Calculated properties

Calculations on Ta_Zr in Ba2ZrTiO6 (P4mm) (1 of 4 replaced) with GGA-PBEsol (remark: doubtful) yield a total spin magnetic moment of the cell of 0.259 Bohr magnetons and a largest single-site spin moment (m_max) of 0.033 Bohr magnetons.